MACE-MPA-0 (machine-learned potential) run on Cd2SnSSe2 (P3m1) (remark: without LO-TO splitting) finished: maximum zone-center phonon frequency (no LO-TO splitting) = 203 cm^-1